Simulation summary

[LDA] SnSi2 (space group Fm-3m, no. 225): density of states within about 0.2 eV of the Fermi level = 0.561 states/eV per atom, mean Fermi velocity = 11.30 10⁵ m/s, energy relative to the P-3m1 structure = 604.5 meV/atom
[GGA-PBE] TiHfCN (space group R3m), +0.5% uniaxial strain along [11-20]: density of states within about 0.2 eV of the Fermi level = 0.312 states/eV per atom, mean Fermi velocity = 6.409 10⁵ m/s, energy relative to the unstrained cell = 0.363 meV/atom, uniaxial stress, positive in tension = 2.173 GPa